ωB97M-V//ωB97X-D3(BJ) run on reaction (SiCl₃)₂O(g) + e⁻ → SiCl₃O(g) + SiCl₃⁺(g) + 2e⁻, parent molecule: hexachlorodisiloxane (remark: not checked against measurements) finished: 0 K thermochemical limit for the reaction = 13.69 eV
r2SCAN-D4//ωB97X-D3(BJ) run on dissociation of an isolated CuHCl molecule into CuCl and H⁻ upon capture of a free electron (remark: not checked against measurements) finished: 0 K thermochemical limit for the reaction = 1.03 eV
ωB97M-V//ωB97X-D3(BJ) run on the gas-phase dissociative electron attachment e⁻ + V(SH) → V + SH⁻ (remark: not checked against measurements; a ground state's spin is unsure) finished: 0 K thermochemical limit for the reaction = 0.86 eV
ωB97M-V//ωB97X-D3(BJ) run on gas-phase dissociative ionization e⁻ + BMe(NMe2)2 → BMe(NMe2)⁺ + NMe2 + 2 e⁻ (remark: not checked against measurements) finished: 0 K thermochemical limit for the reaction = 10.24 eV